Calculated properties

[scalar-relativistic r²SCAN] an isolated pair of neutral Re and Os atoms, lowest electronic state found, spin-unrestricted: N_α − N_β at R = 0.45 Å = 3, N_α − N_β at R = 0.5 Å = 1, N_α − N_β at R = 0.6 Å = 1, N_α − N_β at R = 0.7 Å = 3, N_α − N_β at R = 0.8 Å = 3, N_α − N_β at R = 0.9 Å = 3